{"formula": "Ni₂InSn", "sg": "P4/mmm", "xc": "r2SCAN", "room-temperature resistivity [μΩ-cm]": 22.2}
{"formula": "YIrCoSi₂", "sg": "I4̄m2", "xc": "r2SCAN", "phonon-limited in-plane resistivity ρab at 300 K [μΩ-cm]": 20.74, "ρph(300 K) along c [μΩ-cm]": 9.534, "λ": 0.230, "electronic mean free path at T = 300 K [nm]": 11.99}